rev-vdW-DF2 gives the reaction Co(acac)3* + H* → Co(acac)2* + Hacac* on Co/Si-terminated CoSi2(110) (Hacac: acetylacetone (enol), acac: acetylacetonate) (remark: this method missed its lab check; only an estimate, as no saddle converged) an Ea relative to separately adsorbed reactants of 1.05 eV.

RPBE on r2SCAN geometries predicts that vacancy-assisted Os migration in ZrC [Fm-3m] (C-site substitutional–vacancy pair, vacancy also on the C site) (remark: the same calculation in r2SCAN missed its lab check) has an activation energy for diffusion with a frozen-in vacancy concentration of 1.32 eV.

r2SCAN+rVV10 gives the reaction Si-O + HCl → Si-Cl + H-O of one molecule with one Si-O bond in a-HfSiO4 (at one 1.57 Å bond of the attacked SiO4 unit, selected for low transition-state energy, the leaving O bridging 1 Si and 1 Hf at an angle of 163°) (remark: this method missed its lab check on reaction energies; a learned potential made the glass; other bonds change too; the search is unsure in glasses with a metal; the molecule splits at another bond first; the attacked bond doesn't fully break) a free energy change of the reaction at 25 °C with every gaseous species at 1 bar of 1.18 eV, a free energy change of the reaction at 400 °C with every gaseous species at 1 bar of 1.78 eV and a free energy change of the reaction at 900 °C with every gaseous species at 1 bar of 2.56 eV.

HSE06 on r2SCAN geometries predicts that an In atom (bonded to 5 O; 3.42 Å from the defect) at an O vacancy holding two H (charge +2; as one H on metal and a hydroxyl; the missing O was bonded to 1 In and 2 Ga; nearest metals Ga at 1.9 Å, Ga at 2.2 Å, In at 2.8 Å, In at 3.4 Å and In at 3.5 Å) in amorphous In-Ga-Zn oxide (In:Ga:Zn = 3:1:1) (remark: such values missed their lab check, which had only other elements; a learned potential made the glass) has a ¹¹⁵In quadrupolar coupling constant C_Q of 188 MHz.

r2SCAN molecular dynamics gives the gallium recoil atom in ordered In0.5Ga0.5As (CuAu-ordered zinc blende, PKA bonded to 4 As, 144-atom supercell, 0 K, recoil along [0.33 -1 -0.5], 25° from the nearest bond direction, impact parameter 1.0 Å to the As atom 2.3 Å ahead) a maximum kinetic energy of any atom other than the PKA at a recoil energy of 17.2 eV of 7.4 eV, a maximum kinetic energy of any atom other than the PKA at a recoil energy of 20.6 eV of 8.6 eV, a maximum kinetic energy of any atom other than the PKA at a recoil energy of 22.6 eV of 9.3 eV and a maximum kinetic energy of any atom other than the PKA at a recoil energy of 24.8 eV of 10.1 eV.

RPBE at r2SCAN's lattice gives the (P_N + v_Ga) complex in GaN (charge -3, Cs symmetry, local vibrational mode: the 3rd highest of 3, in a phonon gap) (remark: its lab check passed, but had no case like this) a harmonic vibrational frequency of 393 1/cm.

PBEsol on r2SCAN geometries predicts that Mg in solid solution in TaN [P-62m] (chemical potentials bounded by the elemental phases or spontaneous vacancy formation, competing compounds not considered) (remark: the same calculation in r2SCAN missed its lab check; may not be converged with the cell's size; this route is in doubt) has an activation energy for Ta-vacancy-mediated diffusion at equilibrium under Ta-rich conditions, referenced to the most stable site of 7.43 eV and an activation energy for Ta-vacancy-mediated diffusion at equilibrium under N-rich conditions, referenced to the most stable site of 4.74 eV.

transition-state theory with Eckart tunneling on r2SCAN-D4//ωB97X-D3(BJ) gives the reaction of BI(CH3)2 with HI to form BI2CH3 and CH4 in the gas phase (remark: the same calculation in ωB97M-V missed its lab check on rates) a log10(k∞/cm³ molecule⁻¹ s⁻¹) at 100 °C of -25.2, a log10(k∞/cm³ molecule⁻¹ s⁻¹) at 200 °C of -22.8, a log10(k∞/cm³ molecule⁻¹ s⁻¹) at 300 °C of -21.2 and a log10(k∞/cm³ molecule⁻¹ s⁻¹) at 400 °C of -20.0.

r²SCAN gives Pt on Si's site with added H near the interface of SiO2 on Si0.75Ge0.25(001) strained to Si (3.4 angstroms inside the Si0.75Ge0.25 from interface 1) (remark: one site in one model; one charge is only metastable; not checked against measurements) a trap energy ET − EV for the +1/0 transition, with respect to the Si0.75Ge0.25 valence band of -0.17 eV and a trap energy ET − EV for the -1/-2 transition, with respect to the Si0.75Ge0.25 valence band of 0.88 eV.

harmonic transition-state theory on optB88-vdW//rev-vdW-DF2 predicts that MoO2Br2* → MoOBr2* + O* on Mo(321) precovered with 10.8 O/nm² (cell cross-section 1.11 nm^2) (remark: the same calculation in rev-vdW-DF2 missed its lab check on clean surfaces' barriers; the barrier may be too high, as the path starts above the reactants' lowest state; the saddle has no imaginary mode on a rigid slab; the surface itself rearranges; the layer rearranges into a higher form than its reference, and a lower one may exist; may be too fast, as any rise to the separated fragments isn't counted) has a decadic logarithm of the reactive sticking coefficient at 300 °C in the absence of blocking by the layer of 0.0.

HSE06 on r2SCAN geometries predicts that an In atom (neighbours O at 2.11, 2.13, 2.17, 2.20, 2.28 and 2.44 Å; nearest metal Zn at 3.05 Å; 2.27 Å from the defect) at an O vacancy (charge +2; the missing O was bonded to 2 In and 2 Zn; nearest metals Zn at 2.1 Å, In at 2.2 Å, In at 2.3 Å, Zn at 2.5 Å and Ga at 2.7 Å) in amorphous InGaZnO4 (cooled at 3 K/ps) (remark: such values missed their lab check, which had only other elements; a learned potential made the glass; includes a lasting rearrangement of the glass; the sign means little, as η is near 1) has a ¹¹⁵In quadrupolar coupling constant C_Q of 142 MHz and an asymmetry ηQ of the quadrupole coupling tensor of 0.94.

r2SCAN+rVV10 predicts that a surface Ta atom (bonded to 2 H and 10 Ta, and to Si of the adsorbate; 0.1 Å above the adsorbate-free surface's top heavy atom) beside reacted SiH4 (split into SiH (on Ta) and 3 × H (on Ta)) on pristine Ta(110) (adsorption density 0.81 nm⁻²) (remark: other products may be lower) has a bond distance R(Ta–H) of 2.06 Å, a shortest Ta–Ta bond length of 2.85 Å, a largest bonded Ta–Ta distance of 3.40 Å and a bond length between surface Ta and adsorbate Si of 3.06 Å.

HSE06 (relaxed in HSE06) gives interstitial N2 in amorphous In-Zn-O (In:Zn = 5:1) (mean over sites beside voids) (remark: a learned potential made the glass; not checked against measurements; a lower hop is often missed; one hop doesn't show how mobile it is) a lowest single-hop diffusion barrier for N2 (q = 0) of 1.77 eV.

r2SCAN on HSE06 geometries gives the (N_O + Y_Zr) complex in monoclinic ZrO2 [P21/c] (charge +3, spin 1/2, on the O site with 3 Zr at a mean 2.09 Å, about C1 symmetry, nucleus: Zr with 6 O at 2.07 to 2.20 Å and 1 N at 2.42 Å, 2.42 Å from the atom with the most spin) a ⁹¹Zr nuclear quadrupole coupling constant (NQCC) of -47.8 MHz and a net spin within the atom's Voronoi cell of -0.004 electrons.

GGA-PBEsol gives bismuth- and potassium-codoped perovskite SrZrO3, 1 Bi and 1 K for Sr per 8 formula units (most favorable arrangement found, cell and ions relaxed, space group P1, pseudo-cubic axes with a ≤ b ≤ c, monodomain fixed-strain response at 0 K) (remark: the same calculation in r2SCAN+rVV10 missed its lab check; functionals give different space groups; the cell is polar, so this may be a frozen ferroelectric's response) a mean static relative permittivity of 52.7, a zero-frequency relative permittivity along a of 50.3, a b-axis static dielectric constant of 61.9 and a total (ionic + electronic) dielectric constant in the c direction of 45.9.

r2SCAN molecular dynamics gives a recoiling Al atom in AlAs [F-43m] (bonded to 4 As, 144-atom cell at 0 K, kicked about 3° off [-1-1-1], 68° from pointing at a bonded neighbour, on a line that passes 2.1 Å from the As atom 4.2 Å ahead, one trajectory after a recoil of 9.09 eV) a number of aluminum vacancies remaining of 1, a number of arsenic vacancies remaining of 0.00, a number of surviving interstitials, off-site atoms and antisites of 1, a N_repl (same-species replacements) of 0.00 and a distance between the initial and final positions of the primary knock-on atom (PKA) of 4.8 Å.